First-principles data

[r2SCAN] interstitial H at the (-111) twin boundary in monoclinic HfO2, q = -1, boundary area per solute 1.32 nm² (remark: not checked against measurements; no finite-size charge correction; the two grains differ in potential): segregation energy from an interstitial site in bulk HfO2 (negative if bound) (most stable site) = -1.62 eV